Simulation summary

La₄GeAsS₂ (P2/m), Ge_As⁰, cell size N_atoms = 32 | DFT (r2SCAN) | mean outward shift of the defect site's first shell of neighbours: -0.010 Å | largest shift of a host atom: 0.017 Å
W3Si5C8 (Pm), neutral W vacancy (site 1 of 3), 64-atom cell | DFT (r2SCAN) | mean outward shift of the defect site's first shell of neighbours: 0.160 Å | largest shift of a host atom: 0.299 Å